Simulation summary

Q: What does evGW0 from r²SCAN give for cubic RbScAl4CSe6 [F-43m]?
A: The least direct gap by evGW0 is 3.45 eV.